Within r2SCAN with HSE06's shift, amorphous 63.6SnO$_{2}$·13.6In$_{2}$O$_{3}$·13.6SiO$_{2}$·9.1WO$_{3}$ (remark: a learned potential made the glass) is found to have a calculated Tauc gap of 2.97 eV and a refractive index at 633 nm of 2.000.
Within r2SCAN with HSE06's shift, amorphous 50.3SiO$_{2}$·29.9TiO$_{2}$·13.8Al$_{2}$O$_{3}$·6B$_{2}$O$_{3}$ (remark: a learned potential made the glass) is found to have a calculated Tauc gap of 4.52 eV and a refractive index at 633 nm of 1.684.
Within r2SCAN with HSE06's shift, amorphous Si64B28Ba8 oxynitride with 35% N (remark: a learned potential made the glass) is found to have a calculated Tauc gap of 5.31 eV and a refractive index at 633 nm of 1.663.
Within r2SCAN with HSE06's shift, amorphous Al54Hf32Ta14 oxide (remark: a learned potential made the glass) is found to have a calculated Tauc gap of 5.12 eV and a refractive index at 633 nm of 1.905.
Within r2SCAN with HSE06's shift, amorphous 54HfO$_{2}$·40.2SiO$_{2}$·5.8Al$_{2}$O$_{3}$ (remark: a learned potential made the glass) is found to have a calculated Tauc gap of 6.01 eV and a refractive index at 633 nm of 1.823.
Within r2SCAN with HSE06's shift, amorphous As50Ge16Se34 (remark: a learned potential made the glass; this method failed a lab check: Tauc gap, between like materials) is found to have a calculated Tauc gap of 1.17 eV.
Within r2SCAN with HSE06's shift, a-Si$_{0.81}$Al$_{0.12}$Y$_{0.07}$O$_{0.487}$N$_{0.945}$ (remark: a learned potential made the glass) is found to have a calculated Tauc gap of 4.67 eV and a refractive index at 633 nm of 1.909.
Within r2SCAN with HSE06's shift, amorphous 91.2HfO$_{2}$·3.6Al$_{2}$O$_{3}$·5.2SiO$_{2}$ (remark: a learned potential made the glass) is found to have a calculated Tauc gap of 5.63 eV and a refractive index at 633 nm of 2.033.
amorphous 56.2Al$_{2}$O$_{3}$·43.8SiO$_{2}$ was studied in r2SCAN with HSE06's shift (remark: a learned potential made the glass), where its calculated Tauc gap equals 5.96 eV and its refractive index at 633 nm equals 1.617.
amorphous 75SiO$_{2}$·25TiO$_{2}$ was studied in r2SCAN with HSE06's shift (remark: a learned potential made the glass), where its calculated Tauc gap equals 4.95 eV and its refractive index at 633 nm equals 1.623.
amorphous 47.1Ta$_{2}$O$_{5}$·18.2Al$_{2}$O$_{3}$·34.7HfO$_{2}$ was studied in r2SCAN with HSE06's shift (remark: a learned potential made the glass), where its calculated Tauc gap equals 4.68 eV and its refractive index at 633 nm equals 2.048.
amorphous Ti44Hf32Y24 oxide was studied in r2SCAN with HSE06's shift (remark: a learned potential made the glass), where its calculated Tauc gap equals 4.31 eV and its refractive index at 633 nm equals 2.193.
amorphous Sn64Si16Ga10In10 oxide was studied in r2SCAN with HSE06's shift (remark: a learned potential made the glass), where its calculated Tauc gap equals 2.72 eV and its refractive index at 633 nm equals 1.953.
amorphous B56Al44 oxynitride with 28% N was studied in r2SCAN with HSE06's shift (remark: a learned potential made the glass), where its calculated Tauc gap equals 5.30 eV and its refractive index at 633 nm equals 1.695.
Within r2SCAN with HSE06's shift, a-Si$_{36}$As$_{28}$Se$_{36}$ (remark: a learned potential made the glass; this method failed a lab check: Tauc gap, between like materials) is found to have a calculated Tauc gap of 1.84 eV.
Within r2SCAN with HSE06's shift, a-HfO$_{0.839}$N$_{0.774}$ (remark: a learned potential made the glass) is found to have a calculated Tauc gap of 3.18 eV and a refractive index at 633 nm of 2.482.